Simulation summary

Ru(0001), with a quarter layer of O in hcp hollows (2×2), surface Ru atom (bonded to 9 Ru, and to I and Ti of the adsorbate; 1.2 Å below the adsorbate-free surface's top heavy atom) beside reacted TiI4 (split into ITi (on O and Ru) and 3 × I (on Ru)), coverage 0.99 per nm² by r2SCAN ΔSCF on r2SCAN+rVV10 geometries (remark: its lab check passed, but had no case like this; other products may be lower) → Ru 3d5/2 core-level binding energy relative to EF (calibrated against one experimental peak) 279.77 eV, ΔEB(Ru 3d5/2) relative to the substrate line -0.23 eV, ΔBE_initial(Ru 3d5/2) vs. substrate peak -0.22 eV, ΔBE_final(Ru 3d5/2) vs. substrate peak -0.01 eV